Computed values

* m-HfO₂(001)/a-SiO₂ heterostructure, Si atom (bonded to 1 H at 1.46 Å and 3 O at 1.60 to 1.64 Å; bonded to the added H; 1.8 Å into the amorphous SiO2 from the interface) at interstitial H (charge -1; 3.1 Å into the amorphous SiO2 from the interface) in a stack: r2SCAN ΔSCF on HSE06 geometries (remark: atoms' shifts narrowly missed their lab check; one small model of the interface; the frozen core made Si's shifts 12% too large in test molecules) Si 2p XPS peak shift toward higher binding energy from the average position inside the amorphous SiO₂ before the defect is introduced -1.28 eV
* AlN in the flat-layer P6_3/mmc-type hexagonal structure (planarity imposed), with Mg on 6.25% and W on 2.08% of cation sites, stress-free, one quasi-random Al44Mg3WN48 cell: r2SCAN+rVV10 average Bader charge of Al 2.53 e, average Bader charge of Mg 1.71 e, average Bader charge of W 2.57 e, average Bader charge of N -2.48 e